{"compound": "CInZr₂ MAX phase", "system": "r2SCAN structure", "method": "r²SCAN + Boltzmann transport with a constant relaxation time", "remark": "this method missed its lab check on Hall coefficients for a constant mean free path; the mean Hall coefficient's sign depends on the scattering that is assumed; so anisotropic that a polycrystal's value can lie far from the mean", "initial slope dρ_H/dB of the ordinary Hall resistivity for B ∥ a at 295 K (negative if electron-like) [×10⁻¹⁰ m³/C]": -4.05, "low-field ordinary Hall coefficient R_H at 295 K for B ∥ c [×10⁻¹⁰ m³/C]": 2.41, "ordinary R_H at 295 K (low-field limit, directional average, negative if electron-like) [×10⁻¹⁰ m³/C]": -1.90}
{"compound": "Cu3Au-type Ir₃Nb", "system": "r2SCAN structure", "method": "PBEsol + Boltzmann transport with a constant relaxation time", "remark": "the same calculation in r2SCAN missed its lab check on Hall coefficients for a constant mean free path", "low-field ordinary Hall constant at 295 K (positive if hole-like) [×10⁻¹⁰ m³/C]": 3.00}
{"compound": "β-LiSn", "space_group": "I4₁/amd", "system": "r2SCAN structure", "method": "r²SCAN with spin–orbit coupling + Boltzmann transport with a constant mean free path", "remark": "the same calculation in r2SCAN missed its lab check", "initial slope dρ_H/dB of the ordinary Hall resistivity for B ∥ a at 295 K (negative if electron-like) [×10⁻¹⁰ m³/C]": 5.91, "low-field ordinary Hall coefficient R_H at 295 K for B ∥ c [×10⁻¹⁰ m³/C]": 1.05, "ordinary R_H at 295 K (low-field limit, directional average, negative if electron-like) [×10⁻¹⁰ m³/C]": 4.29}
{"compound": "Li2IrIn", "space_group": "F-43m", "system": "r2SCAN structure", "method": "r²SCAN + Boltzmann transport with a constant mean free path", "remark": "this method missed its lab check; the mean Hall coefficient's sign depends on the scattering that is assumed; the bands' parts of the mean Hall coefficient nearly cancel, so unequal scattering could change even its sign", "low-field ordinary Hall constant at 295 K (positive if hole-like) [×10⁻¹⁰ m³/C]": -0.570}
{"compound": "LaPd2Al3", "space_group": "P6/mmm", "system": "r2SCAN structure", "method": "LAK + Boltzmann transport with a constant mean free path", "remark": "the same calculation in r2SCAN missed its lab check", "initial slope dρ_H/dB of the ordinary Hall resistivity for B ∥ a at 295 K (negative if electron-like) [×10⁻¹⁰ m³/C]": 0.086, "low-field ordinary Hall coefficient R_H at 295 K for B ∥ c [×10⁻¹⁰ m³/C]": 1.43, "ordinary R_H at 295 K (low-field limit, directional average, negative if electron-like) [×10⁻¹⁰ m³/C]": 0.534}
{"compound": "Heusler Ag₂InY", "system": "r2SCAN structure", "method": "PBEsol + Boltzmann transport with a constant mean free path", "remark": "the same calculation in r2SCAN missed its lab check; the mean Hall coefficient's sign depends on the scattering that is assumed", "low-field ordinary Hall constant at 295 K (positive if hole-like) [×10⁻¹⁰ m³/C]": 1.60}
{"compound": "CGe₃Mo₅", "space_group": "P6₃/mcm", "system": "r2SCAN structure", "method": "PBEsol + Boltzmann transport with a constant relaxation time", "remark": "the same calculation in r2SCAN missed its lab check on Hall coefficients for a constant mean free path; so anisotropic that a polycrystal's value can lie far from the mean", "initial slope dρ_H/dB of the ordinary Hall resistivity for B ∥ a at 295 K (negative if electron-like) [×10⁻¹⁰ m³/C]": 0.557, "low-field ordinary Hall coefficient R_H at 295 K for B ∥ c [×10⁻¹⁰ m³/C]": -5.64, "ordinary R_H at 295 K (low-field limit, directional average, negative if electron-like) [×10⁻¹⁰ m³/C]": -1.51}
{"compound": "In₄PtSr", "space_group": "Cmcm", "system": "r2SCAN structure, axes a < c < b", "method": "r²SCAN with spin–orbit coupling + Boltzmann transport with a constant mean free path", "remark": "the same calculation in r2SCAN missed its lab check; a component's sign depends on the scattering that is assumed", "initial slope dρ_H/dB of the ordinary Hall resistivity for B ∥ a at 295 K (negative if electron-like) [×10⁻¹⁰ m³/C]": -0.624, "normal Hall coefficient at 295 K (low field along b, negative for n-type conduction) [×10⁻¹⁰ m³/C]": -0.036, "low-field ordinary Hall coefficient R_H at 295 K for B ∥ c [×10⁻¹⁰ m³/C]": 2.00, "ordinary R_H at 295 K (low-field limit, directional average, negative if electron-like) [×10⁻¹⁰ m³/C]": 0.446}